DFT results

According to PBEsol, AuMoV<sub>2</sub> [P4/mmm] (with the lattice vectors of Ti<sub>2</sub>MoAu) has a computed electronic band gap of 0.0 eV.
At the HSE06 level, GeMgV [P4/nmm] (6 GPa) shows a computed electronic band gap of 0.0 eV.
According to HSE06, anhydrous copper nitroprusside (C<sub>5</sub>CuFeN<sub>6</sub>O) ((001) biaxial strain, ε = -1.2%) has a computed electronic band gap of 4.0 eV.
According to OFR2, RhTa [P4/mmm] (with the lattice vectors of VRh) has a computed electronic band gap of 0.0 eV. Experimentally, unstrained RhTa (phase not stated) has a band gap of 0 eV (a metal, no gap).